Simulation summary

Within r²SCAN, a-As₂₅Sb₁₅Se₂₅Te₃₅ (remark: a learned potential made the glass) is found to have an ε(0) of 26.0.

amorphous Zn74Si14In12 oxide was studied in r²SCAN (remark: a learned potential made the glass), where its ε(0) equals 11.6.

a-SiAlOxNy (Si:Al = 61:39, O:N = 50:50) was studied in r²SCAN (remark: a learned potential made the glass), where its ε(0) equals 7.41.

Within r²SCAN, amorphous Ti50Te50 oxide (remark: a learned potential made the glass) is found to have an ε(0) of 22.4.

Within r²SCAN, a-Al₀.₄₆Si₀.₂₉Ca₀.₂₅O₁.₅₂ (remark: a learned potential made the glass) is found to have an ε(0) of 8.24.

Within r²SCAN, amorphous Ti85Si10Nb5 oxide (remark: a learned potential made the glass) is found to have an ε(0) of 26.4.

Within r²SCAN, a-Si₀.₆₁Zn₀.₃₉O₁.₆₁ (remark: a learned potential made the glass) is found to have an ε(0) of 6.03.

amorphous La50Pb39Hf11 oxide was studied in r²SCAN (remark: a learned potential made the glass), where its ε(0) equals 21.0.